With DFT (PBEsol), we obtain for PtCuGa [F-43m] (on the lattice of PtCuNi) a density of states within about 0.2 eV of the Fermi level of 0.377 states/eV per atom and a mean Fermi velocity of 9.797 10⁵ m/s. With DFT (r2SCAN), we obtain for PbMnCl<sub>6</sub> [Pmma] (on the lattice of PbTiCl6) a largest spin moment on one atom of 3.822 μB. With DFT (PBE), we obtain for Ba<sub>3</sub>BPO<sub>3</sub> [P6<sub>3</sub>/mmc] (+2% biaxial strain in the (0001) plane, other dimensions held) an energy relative to the unstrained cell of 7.675 meV/atom and a mean in-plane stress, positive in tension of 2.504 GPa. With DFT (LDA), we obtain for Zr4Co7Ge6 [Im-3m] a density of states within about 0.4 eV of the Fermi level of 0.556 states/eV per atom.